Simulation summary

Q: What does r2SCAN give for Mn2Fe3Si (I41/amd)?
A: The enthalpy of formation is -0.1 eV per atom.

Task: estimate the r2SCAN result for Mn3Pd5 (P4/mmm).
Answer: enthalpy of formation -0.5 eV per atom